| Formula | Symmetry | Functional | Result |
|---|---|---|---|
| C20H12Cl4N2O2 | P-1 | r2SCAN+rVV10 | conduction-band effective mass at 2° from [10−1] 1.1 m₀; conduction-band effective mass at 5° from [1−11] 5.0 m₀; conduction-band effective mass at 16° from [110] 8.9 m₀ |
| SrLa2GeN4 | Cmcm | r²SCAN | ΔHf -1.04 eV per atom |